DFT results

At the HSE06-D3(BJ)//r²SCAN+rVV10 with a ωB97M-V cluster correction level, the etch step (*Ge)2GeF2 + HF(g) + H2O(g) → (*Ge)GeF3 + *GeH + H2O(g) (HF breaking the Ge-Ge back bond, with H2O as the proton's relay; once the site has reacted with 1 HF) on Ge(100)-(2×1), with one H on each dimer atom (1.28 nm² cell) (remark: not checked against measurements) shows a combined adsorption energy E_ads of both molecules in the pre-reaction complex (negative if favourable) of -0.89 eV, a reaction energy ΔEr (free reactants → free products) of -0.09 eV, a ΔE (separated reactants → adsorbed products) of -0.41 eV and a desorption energy E_des of the volatile product of 0.32 eV.
At the r2SCAN meta-GGA level, an O atom (bonded to 2 In and 1 Ga; 2.96 Å from the defect) at an O vacancy holding one H (charge -1; as H on metal; the missing O was bonded to 2 In and 1 Zn; nearest metals Zn at 1.8 Å, In at 2.3 Å, In at 2.3 Å, Ga at 3.2 Å and Ga at 3.7 Å) in a-InGaZnO4 at a low density of 4.75 g/cm³ (remark: not checked against measurements; a learned potential made the glass; metals trap two of the electrons, and in HSE06 such forms are almost never as stable as charge +1; without the cell's charged background, about 0.2 eV higher per unit of positive charge; with the core hole its sign may differ) shows an initial-state contribution to the O 1s binding energy shift from the average over O atoms in the defect-free film of -0.40 eV and an initial-state contribution to the O 1s binding energy shift, referenced to the same atom with no defect present of -0.06 eV.
At the r2SCAN meta-GGA level, silver diffusion by exchange with a vacancy in elemental tantalum (Im-3m) (substituting for Ta, as a complex with a vacant Ta site) (remark: this method missed its lab check on differences between solutes) shows an Ea for diffusion, equilibrium cv of 4.04 eV and an activation energy of diffusion at a fixed vacancy concentration of 0.87 eV.
According to r²SCAN with semicore states, an O atom (bonded to 1 In, 1 Ga and 2 Zn at 1.88 to 2.40 Å) in amorphous mixed oxide of indium, gallium and zinc in the atomic proportions 2:1:1 (defect-free quenched configuration #3) (remark: such values missed their lab check; a learned potential made the glass) has a ¹⁷O quadrupole coupling constant (C_Q) of 3.85 MHz.